Simulation summary

Task: estimate the PET-MAD-S 1.6 (machine-learned potential) result for neutral V_In (site 1 of 2) in In3Sn (space group P4/mmm, No. 123) (In-rich limit, 32-atom supercell).
Answer: energy of formation 0.2 eV

Task: estimate the AM05 result for neutral Bi_Au in SrAuBi (space group F-43m, No. 216) (supercell size: 24 atoms, reference: pure elements) (remark: doubtful: it includes the strain energy of another functional's geometry).
Answer: energy of formation 1.7 eV

Q: What does DFT-PBEsol give for neutral Ni_Pd in IrPdNi2Si2 (space group P4mm, No. 99) (supercell size: 24 atoms, reference: pure elements)?
A: The energy of formation is 0.5 eV.

Q: What does OFR2 give for a neutral Pt vacancy in LaPtGaN (space group P4/nmm) (32-atom cell, from the pure elements) (remark: doubtful: it includes the strain energy of another functional's geometry)?
A: The energy of formation is 2.3 eV.

Task: estimate the rev-vdW-DF2 result for neutral Ta_i in TaMo3S7Te (space group P3m1, No. 156) (supercell size: 36 atoms, reference: pure elements) (remark: doubtful: it includes the strain energy of another functional's geometry).
Answer: energy of formation 1.7 eV

Q: What does N12 give for a neutral N interstitial in Fe4CoPd2Ni (space group P4/mmm) (32-atom cell, from the pure elements) (remark: doubtful: it includes the strain energy of another functional's geometry)?
A: The energy of formation is -0.4 eV.

Task: estimate the mBEEF result for neutral O_i in AuAg7 (space group Fm-3m, No. 225) (Au-rich limit, 32-atom supercell) (remark: doubtful: it includes the strain energy of another functional's geometry).
Answer: energy of formation 0.8 eV

Task: estimate the DFT-HSE06 result for neutral V_Zn (site 2 of 7) in ordered Hg0.125Zn0.875S (space group P3m1, No. 156) (supercell size: 48 atoms, reference: pure elements) (remark: doubtful: it includes the strain energy of another functional's geometry).
Answer: energy of formation 4.9 eV

Q: What does DFT-HSE06 give for neutral V_Si (site 2 of 2) in ordered Ge0.5Si0.5O2 (space group Pmmm, No. 47) (supercell size: 48 atoms, reference: pure elements) (remark: doubtful: it includes the strain energy of another functional's geometry)?
A: The energy of formation is 16.5 eV.

Q: What does DFT-r2SCAN give for neutral V_Sn (6-fold site) in ZrCuSn (space group P31m, No. 157) (supercell size: 27 atoms, reference: pure elements)?
A: The energy of formation is 2.2 eV.

Q: What does MACE-MPA-0 (machine-learned potential) give for neutral H_i in YInAl2N4 (space group I-4, No. 82) (supercell size: 40 atoms, reference: pure elements)?
A: The energy of formation is 0.2 eV.

Q: What does SevenNet-l3i5 (machine-learned potential) give for neutral V_Hf in MgHfFe4 (space group F-43m, No. 216) (supercell size: 24 atoms, reference: pure elements)?
A: The energy of formation is 3.2 eV.